Simulation summary

HISS predicts that Na3LaCl6 [R-3] has a calculated band gap of 7.4 eV.
PBEsol gives a neutral Ir-on-Y antisite in YIr2Si2 [P4/nmm] (30-atom cell, from the pure elements) a formation energy of 4.7 eV.
optB86b-vdW gives W_Re in scheelite-type ReRbO4 (sublattice concentration 1/8) a net spin moment of the cell of 1.003 μB and a largest spin moment on one atom of 0.201 μB.
r²SCAN gives V_Zr (q = 0) (5-fold site) in Zr5Sb3Se [P63/mcm] (36-atom supercell) a mean outward shift of the defect site's first shell of neighbours of -0.064 Å and a largest shift of a host atom of 0.154 Å.
r²SCAN gives AlScY4O9 [P21/c] a bulk modulus of 127 GPa.
HSE06 predicts that a WSi(0 0 1) slab [P4/nmm] (t_film = 11.2 Å) (remark: doubtful: it includes the strain energy of another functional's geometry) has a surface energy of 4.6 J/m².
r²SCAN gives the (010) surface of IrRh [Pmmn] (11.4 Å film) a calculated band gap of 0.0 eV.
MACE-MPA-0 (machine-learned potential) gives AlZnZr2 [Amm2] a volume of 19 Å³ per atom.
r²SCAN predicts that Ga3CuTi3 [C2/m] has a shortest distance between two atoms of 2.404 Å.
r²SCAN predicts that Ni6ScP4 [P-6m2] has a lattice constant a of 6.552 Å and a lattice constant c of 3.493 Å.
HSE06+D3(BJ) gives Pb substituting for Sn (site 2 of 2) in Sn4GeSe10 [P-3m1] (1 in 12) a calculated widest gap near the Fermi level of 0.688 eV and a calculated gap between filled and empty levels of 0.688 eV.
r²SCAN gives Mo_Ti (q = 0) (next to 4 Mo, 1 Ni and 9 Ti) in NiMoTi4 [P4/mmm] (24-site supercell, all Δμ = 0 relative to the elemental phases) a formation energy of -0.5 eV.
r²SCAN gives Hf5Si3 [P63/mcm] a density of states within about 0.4 eV of the Fermi level of 0.453 states/eV per atom.
HSE06 gives V_As (q = 0) in GaBa2AsO [P-1] (30-site supercell, all Δμ = 0 relative to the elemental phases) (remark: doubtful: it includes the strain energy of another functional's geometry) a formation energy of 3.2 eV.
HSE06 predicts that the (11-20) surface of InAu2Sb [P-6m2] (4.3 Å film) has a calculated band gap of 0.0 eV.
PBEsol+DMFT predicts that WTa6Ti [Pm-3] has a largest lasting moment of a d shell in the paramagnet of 0.119 μB, a largest instantaneous moment of a d shell of 1.586 μB and a mass enhancement of the quasiparticles of 1.027.